C5H6N10O (P-1, no. 2) / r2SCAN+rVV10 / electron effective mass me* (2° off the b-axis) 5.3 m0 / electron effective mass at 19° from [10−1] 31 m0